C2H10N2O5 (P21212), at a pressure of 4 GPa by DD-RSH-CAM -> calculated band-gap energy 7.8 eV